Computed values

Calculations on GeP2Se6 (space group R3) with r²SCAN and r²SCAN+rVV10 yield an ε(0) of 14.5.